Simulation summary

According to r2SCAN+rVV10, monoclinic Al₂RhSe₅ (space group #14) has a volume per atom of 21.6 Å³ per atom.